DFT results

formula & space group & case & functional & result \\
\hline
(010)-oriented Ta₃CN₂ surface & Amm2, No. 38 & 4.6 Å film & PET-MAD-S 1.6 (machine-learned potential) & surface energy per unit area 3.13 J m⁻² \\
w-BN & - & neutral Va_{B}, 48-atom cell & DFT-r2SCAN & total magnetization of the cell 3 μB; maximum spin magnetic moment on a single atom 0.386 μB \\
ZnGeBr6 & R3 & - & HSE06@PBE & calculated bandgap energy 2.32 eV \\
M'-type YTaO₄ & - & F_{O} (4-fold site), 1 in 16 & DFT-PBE & total magnetization of the cell 1 μB \\